First-principles data

At the OFR2 level, the neutral Li interstitial in triclinic Sr₂IrPdO₆ in P1̄ (30-atom simulation cell, with respect to the elemental phases) (remark: doubtful: it includes the strain energy of another functional's geometry) shows an E_f of -1.81 eV.